Computed values

With r2SCAN on r2SCAN+rVV10 geometries, we obtain for a surface O atom (bonded to 2 Hf; accepting an H bond from N; 0.8 Å below the adsorbate-free surface's top heavy atom) beside reacted Sn(NMe2)4 (turned into C8H25N4Sn (with H from the slab, on Hf and O)) on hydroxylated monoclinic HfO2(001), with 7.6 bridging OH per nm² (coverage 0.95 per nm²) (remark: other products may be lower) a Bader effective charge of oxygen in the ground state of -1.28 e and an O Bader charge (core-hole state, incl. hole charge) of -0.77 e.
With r2SCAN on r2SCAN+rVV10 geometries, we obtain for an O atom (in C2H6O3P; bonded to C and P; one of 2 alike) of the adsorbed product of the step O-H* + PO(OMe)3 → O-PO(OMe)2* + MeOH on hydroxylated α-cristobalite SiO₂(101) (single silanols, 4.9 OH/nm²) (adsorbed at an areal density of 0.61/nm²) (remark: the product may have lower forms) a Bader effective charge of oxygen in the ground state of -1.34 e, an O Bader charge (core-hole state, incl. hole charge) of -0.75 e, an adsorbate Bader electron gain in the core-hole state (overstates charge transfer) of 0.11 and an initial-state O 1s CLS range over like atoms (max − min) of 0.08 eV.
With r2SCAN on r2SCAN+rVV10 geometries, we obtain for a surface O atom (bonded to 3 La, and to Ti of the adsorbate; 1.0 Å below the adsorbate-free surface's top heavy atom) beside the adsorbed product of the step O-H* + TiCl4 → O-TiCl3* + HCl on (0001)-oriented hexagonal La₂O₃ with a hydroxylated surface carrying 10.0 OH sites per nm² (adsorbed at an areal density of 0.83/nm²) (remark: one of several forms of this termination; the surface is metastable, as it has a lower form; the product may have lower forms; a little less sure, as it converged slowly) an O Bader charge (core-hole state, incl. hole charge) of -0.76 e.